Computed values

PBEsol run on V5W4S (Cmcm) finished: density = 12.15 g cm⁻³, energy above the lowest-energy combination of other phases = 30 meV/atom, D(EF) = 0.61 per eV per atom
r2SCAN+D4 run on rhombohedral La6(OH)2As5 (R-3m) finished: net magnetic moment μ = 0.0 μ_B/atom
r2SCAN run on monoclinic ThZrO4 (C2/c), (12-1) surface plane finished: surface energy σ = 1.1 J m⁻²
r2SCAN run on Hf3NbO (Pm-3m) finished: formation enthalpy = -1.1 eV/atom
r2SCAN run on SrCu9Al4 (R3c), (10-10) surface finished: surface energy σ = 1.4 J m⁻²
HSE06 run on Zn8Ga4TaSb3N16 (P-4) finished: calculated Eg = 2.2 eV
r2SCAN+rVV10 run on rhombohedral Ga2O3 (R-3m), (0001) surface plane finished: ionization potential (IP) = 9.0 eV
r2SCAN run on tetragonal SmGaN (P4/nmm), (110) surface plane finished: surface energy σ = 0.7 J m⁻²